Computed values

1. Ba3Al(BO3)3 (space group R-3), Nd_Ba center: r²SCAN with HSE06 band edges (remark: 4f levels left out) (+/0) thermodynamic transition level above the valence band edge 5.12 eV, (+/0) thermodynamic transition level below the conduction band edge 1.22 eV, (0/-) thermodynamic transition level above the valence band edge 5.56 eV, (0/-) thermodynamic transition level below the conduction band edge 0.78 eV
2. MgMoTeO6 (space group P21212), N_O center, site 4c at 0.23 0.17 0.21: HSE06 (remark: further charges may be stable) (3+/2+) thermodynamic transition level above the valence band edge 1.14 eV, (3+/2+) thermodynamic transition level below the conduction band edge 3.05 eV, (2+/+) thermodynamic transition level above the valence band edge 1.29 eV, (2+/+) thermodynamic transition level below the conduction band edge 2.90 eV, (+/0) thermodynamic transition level above the valence band edge 1.31 eV, (+/0) thermodynamic transition level below the conduction band edge 2.88 eV